r²SCAN predicts that Sc₂CoNi₃ in P6₃/mmc has a Sc-3d N(EF) per eV per Sc atom of 0.40, a Co-3d N(EF) per eV per Co atom of 0.73 and a Ni-3d N(EF) per eV per Ni atom of 0.45.